First-principles data

compound  system  theory  remark  reaction threshold energy from thermochemistry at 0 K [eV]
gas-phase dissociative ionization e⁻ + MgH(OEt) → MgH + OEt⁺ (rearranged) + 2 e⁻  -  PBE0-D3(BJ)//ωB97X-D3(BJ)  not checked against measurements  10.24
gas-phase ion-pair formation e⁻ + Al(acac) → Al⁺ + acac⁻ + e⁻  acac: acetylacetonato  PBE0-D3(BJ)//ωB97X-D3(BJ)  not checked against measurements  8.45
electron-induced dipolar dissociation of gaseous IrCl2(OH) into Cl⁻ and IrCl(OH)⁺  -  PBE0-D3(BJ)//ωB97X-D3(BJ)  not checked against measurements; a ground state's spin is unsure  8.63
gas-phase dissociative electron attachment e⁻ + BEt2Cl → BEtCl + C2H5⁻  -  PBE0-D3(BJ)//ωB97X-D3(BJ)  not checked against measurements  4.56